Simulation summary

Task: estimate the HISS result for Ge on Si's site near the interface of SiO2 on Si0.75Ge0.25(001) strained to Si (site in the amorphous SiO$_2$ film, 1.8 Å off interface 2, CN = 4 (O)) (remark: one site in one model; shallow levels aren't counted).
Answer: charge state stable throughout the band gap of Si$_{0.75}$Ge$_{0.25}$ 0.00 e

Task: estimate the DFT (r2SCAN) result for Sb on Si's site near the interface of pseudomorphic Si0.75Ge0.25 on Si(001) (2.1 Å from the interface 1 plane, in Si$_{0.75}$Ge$_{0.25}$, coordinated to 4 Si) (remark: one site in one model; shallow levels aren't counted).
Answer: charge state stable throughout the band gap of Si$_{0.75}$Ge$_{0.25}$ 1 e

Task: estimate the TASK result for a regular Si atom (as a self-trapping site) near the interface of HfO2/SiO2 on Si0.75Ge0.25(001) strained to Si (2.4 Å into the amorphous SiO2 from interface 1, the upper (001) face of Si0.75Ge0.25 against SiO2, at a site bonded to 4 O) (remark: one site in one model; shallow levels aren't counted).
Answer: charge state stable throughout the band gap of Si$_{0.75}$Ge$_{0.25}$ 0.00 e